When an O_i^{0} center in MgPd14In intermetallic in P4/mmm (32-atom cell, chemical potentials of the pure elements) is calculated with GAM (remark: doubtful: it includes the strain energy of another functional's geometry), the formation energy E_f is 1.56 eV. When Sc6Zn2CS in C2/m is calculated with PET-MAD-S 1.6 (machine-learned potential), the K_0 is 73 GPa. When TiZnGa intermetallic in P-6m2 is calculated with PBEsol+DMFT, the largest screened d-shell local moment in the paramagnetic phase is 0.171 μ_B, the largest instantaneous d-electron local moment is 1.706 μ_B and the m*/m_band is 1.205. We ran r2SCAN meta-GGA on Fe3Pt5Ni2 intermetallic in P2/m and found that its a-axis lattice constant is 6.092 Å, its unit-cell parameter b is 3.660 Å, its c lattice constant is 6.100 Å, its density is 15.39 g/cm3, its nearest-neighbor distance averaged over all atoms is 2.643 Å and its β (conventional cell) is 90.37 °. We ran r2SCAN+D3(BJ) on Sb2Te5 in C2/m and found that its volume per atom is 38.7 A^3/atom. We ran r2SCAN meta-GGA on a Sn_S^{0} center (next to 4 Hg and 2 Sn) in Sn2HgS3 (tin mercury sulfide) in I4/mmm (calculated in a cell of 30 atoms) and found that its mean density of states in a window of roughly ±0.4 eV centred on E_F is 0.223 states/eV per atom. When the (010) surface of TlF3 in Pnma (7.1 Å film) is calculated with DFT (PBEsol), the surface energy γ is 0.16 J m⁻². When the (1 1 0) facet of Cs2KRhCl6 (cesium potassium rhodium chloride) in Fm-3m (thickness t = 11.2 Å) is calculated with DFT (PBEsol), the surface energy γ is 0.21 J m⁻². We ran DFT-LDA on a (100) film of CaZnGa3 (about 8 Å thick, with Sr for the outermost Ca) (remark: doubtful) and found that its mean density of states in a window of roughly ±0.2 eV centred on E_F is 0.487 states/eV per atom. We ran HISS on a Bi_Si center (site 1 of 3) in PtNi2Si3 (platinum nickel silicide) in R3m (1 of 12 replaced) and found that its mean density of states in a window of roughly ±0.4 eV centred on E_F is 0.278 states/eV per atom. We ran HSE06 hybrid DFT on a Ga_Zn center in PdZnF6 (palladium zinc fluoride) in R-3 (1 of 4 replaced) and found that its calculated largest gap near E_F is 2.039 eV, its calculated energy gap between occupied and unoccupied states is 0.000 eV, its total spin magnetic moment of the cell is 1 μ_B and its highest spin magnetic moment among all atomic sites is 0.265 μ_B. We ran DFT-LDA on Na2PbMnBr6 (sodium lead manganese bromide) in R3 and found that its highest spin magnetic moment among all atomic sites is 4.770 μ_B.